First-principles data

At the r2SCAN+rVV10 level, the reaction Si-CH3 + H2S → Si-SH + CH4 of one molecule with one Si-CH3 bond in amorphous Si<sub>40</sub>C<sub>44</sub>H<sub>60</sub> (SiC:H, [H] = 42 at.%) (at one 1.89 Å bond picked as typical, with the attacked Si bonded to 4 C, and the leaving C to 3 H and 1 Si at angles of 111°, 111° and 112° to the bond, at the transition state) (remark: the glass is a bond-switching model) shows a q<sub>Bader</sub>(attacked Si) of 2.62 e, a Bader charge of the leaving carbon of -0.32 e, a Bader charge of the sulfur from the molecule of -0.50 e and an atoms-in-molecules (AIM) net charge of the transferred hydrogen of 0.10 e. At the r2SCAN+rVV10 level, the reaction Si-O + CH3OH → Si-OCH3 + H-O of one molecule with one Si-O bond in CH<sub>2</sub>-bridged OSG (SiCOH) with CH<sub>2</sub> at 25% of the bridging sites (modeled as Si<sub>32</sub>C<sub>16</sub>O<sub>48</sub>H<sub>32</sub>) (at one 1.64 Å bond picked for a low transition state, with the attacked Si bonded to 3 O and 1 C, and the leaving O to 2 Si at an angle of 131° to the bond, with the molecule beside it, before it reacts) (remark: the glass is a bond-switching model) shows a q<sub>Bader</sub>(attacked Si) of 3.14 e, a Bader charge of the leaving oxygen of -1.64 e, a Bader charge of the oxygen from the molecule of -1.20 e and an atoms-in-molecules (AIM) net charge of the transferred hydrogen of 0.62 e. At the r2SCAN+rVV10 level, the reaction Si-Si + H2 → Si-H + H-Si of one molecule with one Si-Si bond in amorphous SiOₓ with x = 1.5 (modelled as Si44O66) (at one 2.36 Å bond picked for a low transition state, with the attacked Si bonded to 2 O and 2 Si, and the leaving Si to 2 O and 2 Si at angles of 97°, 115° and 117° to the bond, before the molecule comes) (remark: the glass is a bond-switching model) shows a q<sub>Bader</sub>(attacked Si) of 1.66 e and a Bader charge of the leaving silicon of 1.43 e. At the r2SCAN+rVV10 level, the reaction Si-Si + H2 → Si-H + H-Si of one molecule with one Si-Si bond in Si-rich a-SiN:H with 13 at.% H (Si<sub>52</sub>N<sub>56</sub>H<sub>16</sub> model) (at one 2.26 Å bond picked for a low transition state, with the attacked Si bonded to 3 N and 1 Si, and the leaving Si to 3 N and 1 Si at angles of 96°, 109° and 122° to the bond, in the product) (remark: the glass is a bond-switching model) shows a q<sub>Bader</sub>(attacked Si) of 2.95 e, a Bader charge of the leaving silicon of 3.03 e, a Bader charge on the attacking H atom of the molecule of -0.65 e and an atoms-in-molecules (AIM) net charge of the transferred hydrogen of -0.72 e. According to r2SCAN+rVV10, the reaction Si-O + NH3 → Si-NH2 + H-O of one molecule with one Si-O bond in glassy CaMgSi<sub>2</sub>O<sub>6</sub> (at one 1.7 Å bond picked for a low transition state, with the attacked Si bonded to 5 O, and the leaving O to 2 Si at an angle of 126° to the bond, before the molecule comes) (remark: a learned potential made the glass) has a q<sub>Bader</sub>(attacked Si) of 3.25 e and a Bader charge of the leaving oxygen of -1.63 e.